Computed values

Task: estimate the LAK on r²SCAN geometries result for an In atom (neighbours O at 2.05, 2.06, 2.06 and 2.11 Å; nearest metal Zn at 3.15 Å; 3.94 Å from the defect) at an O vacancy with one H 2.5 Å away (charge 0; as H on metal; the missing O was bonded to 1 In, 1 Ga and 1 Zn; the metals nearest to the vacant site are In at 2.0 Å, Zn at 2.2 Å, In at 2.6 Å, Ga at 3.1 Å and Zn at 3.1 Å) in amorphous InGaZnO4 with a low mass density of 5.24 g cm⁻³ (remark: not checked against measurements; a learned potential made the glass; the isotropic part lacks core polarization; this form is never the stable one in HSE06).
Answer: isotropic ¹¹⁵In HFCC 26.6 MHz, ¹¹⁵In hyperfine coupling tensor principal component (smallest in magnitude) 25.7 MHz, A_mid(¹¹⁵In) (hyperfine principal value of intermediate magnitude) 26.4 MHz and largest-magnitude principal value of the ¹¹⁵In hyperfine tensor 27.8 MHz